Calculated properties

* an Al dangling bond (backed by three N) near the interface of Si3N4 on the polar faces of Al0.25Ga0.75N, 0.7 Å into the Al0.25Ga0.75N from interface 1, the metal face, (0001), of Al0.25Ga0.75N against Si3N4, total charge 0, reaction: Al-H → bare Al + H on a nearby anion: r²SCAN + transition-state theory with a kT/h prefactor (remark: one path at one site in one model; not checked against measurements) log10 k_f (k_f in s⁻¹, ZPE-corrected) at 125 °C -14.9, log10 k_f (k_f in s⁻¹, ZPE-corrected) at 400 °C -3.3
* bare GaN(10-10), surface Ga atom (bonded to 3 N, and to 2 F of the adsorbate; level with the adsorbate-free surface's top heavy atom) beside intact adsorbed MoF6, coverage 1.01 per nm²: HSE06 ΔSCF on r²SCAN+rVV10 geometries (remark: its lab check passed, but had no case like this; its calibration, in a metal, may not carry over) Ga 2p3/2 core-level binding energy (CLBE, from the surface's pre-adsorption vacuum level, aligned to one measured peak) 1122.93 eV
* cyclo-CH2CH2CH2CH2CH2CH2 adsorbed on Ir(100): r²SCAN+rVV10//rev-vdW-DF2 (remark: the same calculation in rev-vdW-DF2 missed its lab check on binding energies) free energy of adsorption with harmonic vibrational contributions at 200 °C and 10 Pa 0.14 eV, free energy of adsorption with harmonic vibrational contributions at 300 °C and 10 Pa 0.37 eV, free energy of adsorption with harmonic vibrational contributions at 400 °C and 10 Pa 0.60 eV
* O vacancy in the vicinity of the a-SiO2/a-ZrO2 interface, depth 5.7 Å in a-ZrO2 from interface 2, site with 3 Zr bonds, Fermi level at the a-ZrO2 valence-band maximum, referenced to O2 molecules: HISS (remark: one site in one model; not checked against measurements) formation energy of the +1 charge state 2.55 eV, formation energy of the 0 charge state 6.64 eV, formation energy of the -1 charge state 11.98 eV, formation energy of the -2 charge state 17.48 eV
* beta-Si3N4, (V_Si + H_i) complex, μ_tot(q = +1) = 0 μB, μ_tot(q = 0) = 1 μB, q = 0 in a metastable atomic configuration: HISS (remark: the same atoms are lower as another defect; such values missed their lab check) E_em for electron capture at q = +1 (vertical, if radiative) 3.19 eV, vertical photoionization energy for electron emission from charge state 0 6.15 eV, E_em for hole capture at q = 0 (vertical, if radiative) 0.48 eV, E_opt (vertical), hole photoionization to the valence band from charge +1 3.43 eV
* ZrSi2 [Cmcm], He trapped at a vacancy of Si, most favorable of the nonequivalent Si sites, He surrounded by 4 Zr and 6 Si atoms: r²SCAN+rVV10 on rescaled r²SCAN geometries (remark: not checked against measurements) vacancy trapping energy of interstitial helium neglecting zero-point energy (positive when trapping is favorable) 1.81 eV, He–vacancy binding energy (relative to interstitial He, positive for attraction, with r2SCAN ZPE correction) 1.87 eV
* monoclinic HfO2, (Ca_Hf + V_O) complex, charge 0, on the O site with 3 Hf at 2.04 to 2.14 Å, atom: Hf with 6 O at 2.02 to 2.15 Å, 2.3 Å from the defect: DFT-r2SCAN ground-state q_Bader(Hf) 2.60 e, change in Hf Bader charge relative to the perfect crystal -0.05 e
* zircon-type HfSiO4, Pt_Hf center: DFT-HSE06 d_min(Pt–O), q = +2 1.93 angstrom, Pt dopant offset from the lattice site at q = +2 0.48 angstrom, d_min(Pt–O), q = +1 1.96 angstrom, Pt dopant offset from the lattice site at q = +1 0.44 angstrom, d_min(Pt–O), q = 0 1.96 angstrom, Pt dopant offset from the lattice site at q = 0 0.47 angstrom
* Al3Pd2 [P-3m1], free-standing 1.05 nm thick (11-20) film, 5-layer slab at 300 K, current in the [1-100] direction: RPBE on rescaled r²SCAN geometries (remark: not checked against measurements) Sharvin conductance per unit width with E_F shifted by -0.2 eV 8.01 G₀/nm, Sharvin conductance per unit width with E_F shifted by -0.1 eV 7.10 G₀/nm, Sharvin conductance per unit width with E_F shifted by +0.1 eV 6.28 G₀/nm, Sharvin conductance per unit width with E_F shifted by +0.2 eV 5.87 G₀/nm
* short-circuited Ru(0001)/ZrO2(111)/Ru(0001) capacitor with a polar Pca2_1 film, 6 cation planes thick, hcp Ru strained to fit the film, abrupt single-domain model, polarization counted from cubic fluorite, with 1/2 N added for each outermost cation at its top interface, polarized away from the top interface: r²SCAN+rVV10 (remark: not checked against measurements) film-center-to-bulk ratio of out-of-plane polarization 99 %
* SiO2(101) (α-cristobalite, 4.9 single silanols/nm²), reaction Ge-O-H* + GaMe3 → Ge-O-GaMe2* + CH4 (next cycle's ligand exchange; following O-H* + GeCl4 → O-GeCl3* + HCl and then O-GeCl3* + H2O → O-GeCl2(OH)* + HCl and then O-GeCl2(OH)* + H2O → O-GeCl(OH)2* + HCl and then O-GeCl(OH)2* + H2O → O-Ge(OH)3* + HCl; the grafted Ge is bonded to one O of the surface), A_cell = 1.63 nm²: transition-state theory on HSE06-D3(BJ)//r²SCAN+rVV10 (remark: r2SCAN+rVV10 missed its lab check on barriers) decadic logarithm of the unimolecular rate constant (s⁻¹) for reaction of the adsorbed complex at 300 °C 6.6, decadic logarithm of the unimolecular rate constant (s⁻¹) for reaction of the adsorbed complex at 400 °C 7.5
* gas-phase reaction VFCl3 → VCl3 + F: a collision-limit estimate on CCSD(T)//PBE0-D3(BJ) (remark: not checked against measurements; the program warned about an electronic state) upper limit of log10 k∞ (k∞ in s⁻¹) at 200 °C -31.6, upper limit of log10 k∞ (k∞ in s⁻¹) at 300 °C -23.2, upper limit of log10 k∞ (k∞ in s⁻¹) at 400 °C -17.2
* amorphous In-Zn oxide (In:Zn = 1:1), 11 non-hydroxyl O atoms (those within 4 Å of the defect) at interstitial H (charge +1; as a hydroxyl; nearest metals Zn at 2.3 Å, Zn at 2.3 Å, Zn at 2.6 Å, In at 2.6 Å and In at 2.8 Å): DFT-r2SCAN (remark: not checked against measurements; a learned potential made the glass; without the cell's charged background, about 0.2 eV higher per unit of positive charge) mean initial-state ΔE_B(O 1s) relative to the same atoms with no defect 0.04 eV
* Mo [Im-3m], cleavage through a sheet of Nb on Mo sites in the (100) plane, niobium sheet concentration 2.52/nm², equivalent to 1 in every 4 primitive planar cells, neutral supercell, split at an interlayer distance of 1.58 Å: r²SCAN+rVV10 on r²SCAN geometries (remark: the same calculation in r2SCAN missed its lab check; may be of another magnetic state; r2SCAN probably overstates the clean faces' magnetism) change in relaxed work of separation per Nb atom (bulk-to-surface segregation energy, negative if embrittling) -0.12 eV, relative change in relaxed work of separation with respect to the pure crystal -0.7 %
* formation of [MoO2(C3H2O4)(C3H3O4)(H2O)]⁻ and H2O from [MoO2(C3H2O4)(OH)(H2O)]⁻ and C3H4O4 in aqueous media, ligand, in any protonation state: malonate: ωB97M-V/SMD//B3LYP-D4 with 12 explicit outer waters (remark: not checked against measurements, and ωB97M-V/SMD's mean absolute error on binding constants is 2.5 log units) log10(K_eq) at T = 25 °C -2.8, standard free energy of reaction (ΔG°_r, 25 °C) 15.7 kJ mol⁻¹
* TiC [Fm-3m], Ir_C center: optB86b-vdW on r²SCAN geometries (remark: not checked against measurements) dissolution energy of Ir with bulk Ir and diamond as reference states 5.80 eV
* a free-standing (111) film of 2 cation layers cut from non-polar orthorhombic (Pbcn) Hf0.5Zr0.5O2, indexed on a 4.9 × 5.7 × 5.2 Å cell, Hf and Zr in alternate planes, bare: HSE06 on r²SCAN+rVV10 geometries (remark: not checked against measurements; it may have no barrier to the lower form; only metastable) surface formation energy (mean of both faces) 1.27 J m⁻², magnitude of the vacuum-level offset between the two faces 0.24 eV
* TiSi2(111) surface reaction SiH3N(CH3)2* → SiH2N(CH3)2* + H* (C54 structure, Si-terminated slab, 8.8 at./nm² of preadsorbed Br), slab cell with a surface area of 1.36 nm²: rev-vdW-DF2 (remark: this method missed its lab check on clean surfaces' barriers; the layer has a lower arrangement that the search missed; the surface itself rearranges; the search may have missed a lower arrangement of the layer; may include a further rebuilding of the surface; the layer is metastable) E_TS − E(gas-phase reactant) 0.92 eV
* the reaction HCOOH* → HCO* + OH* on Rh(111) precovered with 1.9 (Cp) per nm², 1.57 nm² cell: RPBE//rev-vdW-DF2 reverse activation barrier from the separately adsorbed products 0.49 eV
* clean (10-10)-oriented AlN surface, reaction SiH4(g) → SiH3* + H* (dissociative adsorption; SiH3 goes to the Al atom and H to the N atom) at two top atoms that face each other across a trough (bare Al and bare N), in-plane supercell area 1.23 nm²: ωB97M-V//r²SCAN+rVV10 (remark: r2SCAN+rVV10 missed its lab check on barriers) activation energy from the adsorbed state 0.83 eV, ΔE_TS with reactants at infinite separation as reference 0.26 eV, reverse barrier 1.80 eV
* Si(100)-(2×1), with one H on each dimer atom, etch step (*Si)2(*SiH)SiH + H(g) → (*Si)2SiH2 + *SiH (H• breaking the Si-Si dimer bond; doped with P; P in place of a subsurface Si, two bonds from the site), 1.18 nm² cell: HSE06-D3(BJ)//r²SCAN+rVV10 (remark: a state is metallic, and so sensitive to the k-mesh; its electronic state is in doubt; its k-points omit Γ, so the gap may be too wide) computed band gap of the thin slab before the reaction step, including surface states 0.00 eV
* gaseous CHF=CH, name: 2-fluorovinyl radical: G0W0@ωB97X-D3(BJ)//ωB97X-D3(BJ) (remark: not checked against measurements) negative of the energy of occupied level 13 relative to vacuum, counted from the highest, degenerate levels grouped 38.1 eV
* interstitial O near the a-HfO2/a-InGaZn4O7 interface, 1.0 Å from interface 2 in a-InGaZn4O7, bonded to 2 O for q = +2 and to 2 Hf + 1 Zn for q = -2: DFT-HSE06 (remark: one site in one model; one charge is only metastable; the glass itself may hold the carrier; the defect moves or rebonds away from this site; not converged with the cell's size; its depth differs with its charge; this method missed its lab check) 0/-1 CTL referenced to the VBM of amorphous InGaZn4O7 2.62 eV, (0/-1) charge transition level below the CBM of amorphous InGaZn4O7 -0.14 eV, 0/-1 CTL referenced to the VBM of amorphous HfO2 2.64 eV, (0/-1) charge transition level below the CBM of amorphous HfO2 2.92 eV
* initially bare tetragonal SrTiO3(001), SrO-ended, after replacing 5.0 O per nm² by S, 1.21 nm² slab cell: r²SCAN+rVV10 (remark: from a provisional projection) pre-modification mean ICOHP of the back bonds to O that survive, at surface Sr that becomes bonded to 3 added S -0.60 eV, mean ICOHP of the intact Sr–O back bonds after modification, for surface Sr bonded to 3 added S -0.50 eV